Simulation summary

r2SCAN+rVV10 run on α-cristobalite SiO2(101) surface with 4.9 single silanol groups/nm², reaction Ga-O-H* + SiH3(NiPr2) → Ga-O-SiH3* + HNiPr2 (next cycle's ligand exchange; following O-H* + GaMe3 → O-GaMe2* + CH4 and then O-GaMe2* + H2O → O-GaMe(OH)* + CH4 and then O-GaMe(OH)* + H2O → O-Ga(OH)2* + CH4; the grafted Ga is bonded to one O and one OH of the surface), cell area 1.63 nm² (remark: not checked against measurements; the reference surface relaxed to a lower form; the starting fragment isn't quite the equation's) finished: energy of adsorption of the unreacted species (exothermic taken as negative) = -0.98 eV, E(separated products) − E(separated reactants) = -0.62 eV, energy of the adsorbed products relative to the separated reactants, prior to desorption = -1.00 eV, desorption energy of the gas-phase product = 0.38 eV